Computed values

MoMgCa2O6 [P2_1/c] was studied in hybrid DFT (HSE06), where its bulk modulus in HSE06 equals 147 GPa, its shear modulus in HSE06 equals 85 GPa and its Young's modulus in HSE06 equals 214 GPa.